Simulation summary

## monoclinic LaP4Ru4Y (space group C2/m, No. 12)
GGA-PBE results
electronic density of states near the Fermi level (within about 0.2 eV): 0.412 states/eV per atom

## cubic SeTl (space group F-43m, No. 216)
r2SCAN meta-GGA results
electronic density of states near the Fermi level (within about 0.2 eV): 0.630 states/eV per atom
average band velocity magnitude at E_F: 4.509 10⁵ m/s
structural energy difference relative to the I4/mcm form: 182.9 meV per atom

## hexagonal NbS4W (space group P-6m2, No. 187)
r2SCAN meta-GGA results
electronic density of states near the Fermi level (within about 0.2 eV): 0.423 states/eV per atom

## rhombohedral Bi2PbSi (space group R3m, No. 160)
PBE+D3(BJ) results
electronic density of states near the Fermi level (within about 0.2 eV): 0.529 states/eV per atom
average band velocity magnitude at E_F: 7.933 10⁵ m/s

## tetragonal CuN2RbSc (space group P-4m2, No. 115)
DFT-LDA results
electronic density of states near the Fermi level (within about 0.2 eV): 0.453 states/eV per atom
spin polarisation in the vicinity of the Fermi level: 23.61 %
highest spin moment of any atom: 0.226 μB

## tetragonal AgO (space group P4_2/mmc, No. 131), under biaxial strain of +1.6% in the (001) plane, other dimensions fixed
GGA-PBEsol results
electronic density of states near the Fermi level (within about 0.2 eV): 0.436 states/eV per atom
average band velocity magnitude at E_F: 3.643 10⁵ m/s
total energy per atom referenced to zero strain: 4.553 meV per atom
mean in-plane normal stress in the tension-positive convention: 3.453 GPa

## tetragonal AlC2MgNi6 (space group P4/mmm, No. 123)
AM05 results
electronic density of states near the Fermi level (within about 0.2 eV): 0.532 states/eV per atom

## tetragonal MgAlCH (space group P4/mmm, No. 123), +1.5% axial strain in the [110] direction
r2SCAN meta-GGA results
electronic density of states near the Fermi level (within about 0.2 eV): 0.068 states/eV per atom
total energy per atom referenced to zero strain: 0.951 meV per atom
uniaxial tensile stress (negative in compression): 2.074 GPa